First-principles data

triclinic Bi7O18Ta3 [P1]
functional: r2SCAN meta-GGA
theoretical direct gap Eg^dir: 3.16 eV
bandgap calculated with spin–orbit coupling (SOC): 2.67 eV

α-elemental thallium, (10-10) face, Tl-terminated, with Tl beneath
functional: r2SCAN meta-GGA
outward relaxation of surface Tl atoms relative to the slab center: -0.16 Å

hexagonal Ag3F4 [P63/m], (10-11) face, AgF2-terminated, with Ag beneath
functional: r2SCAN meta-GGA
work function Φ: 6.36 eV

triclinic BOS [P1], (01-1) face, terminated by 2 S, with 2 B beneath, from the bulk band edges
functional: r2SCAN+rVV10
ionization potential (IP): 5.79 eV

zircon (ZrSiO4), (110) face, terminated by 2 O, with ZrSi beneath, from the bulk band edges
functional: HSE06 hybrid DFT
ionization potential (IP): 9.25 eV

Lu0.5Tb0.5VO4 [I41/amd], random-alloy phase
functional: r2SCAN meta-GGA
E_mix: 1.8 meV atom⁻¹
alloy interaction parameter: 0.044 eV per shared site
density ρ: 5.96 g/cc
excess volume relative to Vegard's law: 0.0 %

hexagonal boron nitride, aluminum–nitrogen complex (Al_B–N_B)
functional: HSE06 hybrid DFT
remark: shallow levels aren't counted
highest charge state in which the defect is stable: 2 e

monoclinic La6P5 [C2/m], (10-1) face, La-terminated, with La4P5 beneath
functional: r2SCAN+rVV10
surface energy: 0.83 J/m^2

LiNb6Cl19 [Pmma], Cl vacancy, site 2f at 0.25 0.5 0.58
functional: r2SCAN+rVV10 with HSE06 band edges
remark: further charges may be stable
(0/1+) level relative to the valence band maximum: 0.95 eV
(0/1+) level's depth below the conduction band minimum: 0.73 eV

orthorhombic La2O5Zn2 [Pnma], lanthanum-on-zinc antisite defect, crystallographic site 4c, frac. coords. [0.04, 0.25, 0.95]
functional: r2SCAN with HSE06 band edges
unpaired-spin count for q = +1: 0.00
unpaired-spin count for q = 0: 1
unpaired-spin count for q = -1: 0.00

FeTe2O5Br [P21/c]
functional: r2SCAN+U+rVV10
size of the spin moment per iron atom with spin-orbit interaction included: 3.93 μB

monoclinic Fe3O13P3Sr [P21/m]
functional: r2SCAN+U
magnetic moment per atom: 0.25 μB/atom

bixbyite lanthanum sesquioxide, (110) face, La4O6-terminated, with LaO2 beneath, from the bulk band edges
functional: r2SCAN meta-GGA
ionization potential (IP): 4.38 eV

Hf0.25Mg0.75B2 [P6/mmm], random-alloy phase
functional: r2SCAN meta-GGA
formation energy: -0.38 eV/atom

tetragonal BiO8P2Y [I-4m2], oxygen vacancy, 8i site, fractional coordinates 0.32, 0, 0.1, growth regime where this defect forms most readily
functional: r2SCAN with HSE06 band edges
remark: further charges may be stable
charge-state +2 formation energy (EF at the VB maximum): -3.48 eV
charge-state +1 formation energy (EF at the VB maximum): -0.23 eV
charge-state 0 formation energy (EF at the VB maximum): 1.95 eV
charge-state -1 formation energy (EF at the VB maximum): 6.95 eV
charge-state -2 formation energy (EF at the VB maximum): 12.34 eV

tetragonal IrO4Ru [I41md], neutral oxygen vacancy, 8b site (0, 0.19, 0.75), under O-rich conditions
functional: r2SCAN meta-GGA
defect formation energy (no ionic relaxation): 4.20 eV
change in net magnetic moment: 0.4 μB